DFT results

| formula | symmetry | system | functional | result |
|---|---|---|---|---|
| GeSi2 | P-3m1 | ε_biax = -2.4% in the (0001) plane | SevenNet-0 (machine-learned potential) | volume per atom 20.8 Å^3/atom |
| Hg2MgSTe2 | I-4m2 | -1% biaxial strain in the (110) plane | GAM | theoretical minimum direct energy gap 0.195 eV |
| AlGa2MgCa | I-4m2 | - | optPBE-vdW | volume per atom 21.4 Å^3/atom |
| Zn8SeTe7 | R3m | - | MACE-MPA-0 (machine-learned potential) | stiffness matrix element C44 18.08 GPa; Poisson's ratio (Hill) 0.306; longitudinal sound speed in the polycrystalline material 3.732 km s⁻¹; aggregate shear-wave velocity VS 1.973 km s⁻¹; ΘD (elastic) 213.5 K |